formula; system; functional; remark; transition-state destabilization relative to the clean surface, both energies referenced to the gas (positive = less stable) [eV]
reaction Ru(cymene)(chd)* → Ru(chd)* + cymene* on Ru(10-15) precovered with 5.9 CO per nm²; 1.69 nm² cell, chd: 1,3-cyclohexadiene, cymene: p-cymene; RPBE//rev-vdW-DF2; "the barrier may be too high, as the path starts above the reactants' lowest state; the clean surface was searched harder than the layer; only an estimate, as no saddle converged"; 4.08
reaction Mo(CH2CHCH2)Cp(CO)2* → MoCp(CO)2* + CH2CHCH2* on Mo(110) precovered with 4.6 NH per nm²; 1.75 nm² surface supercell; rev-vdW-DF2; "this method missed its lab check on clean surfaces' barriers; the barrier may be too high, as the path starts above the reactants' lowest state; the saddle has no imaginary mode on a rigid slab; the clean surface's value is doubtful"; 0.74
reaction Rh(EtCp)(chd)* + O* → Rh(cyclo[C(CHCH3)CHCHCHCH])(chd)* + OH* on Rh(211) precovered with 7.9 O per nm²; 1.78 nm² cell, chd: 1,3-cyclohexadiene; rev-vdW-DF2; "this method missed its lab check on clean surfaces' barriers; the layer rearranges into a higher form than its reference, and a lower one may exist; the clean surface's cell may differ in width; it binds differently on the clean surface"; 1.70
reaction Ir(cod)(Cp)* → Ir(Cp)* + cod* on Ir(211) precovered with 5.5 H per nm²; 1.82 nm² cell, cod: 1,5-cyclooctadiene; r2SCAN+rVV10//rev-vdW-DF2; "the same calculation in rev-vdW-DF2 missed its lab check on clean surfaces' barriers; the barrier may be far too high, as the path may not begin at the reactant's lowest pose; the clean surface was searched harder than the layer; DFT didn't follow the whole path; the clean surface's value is doubtful"; -1.31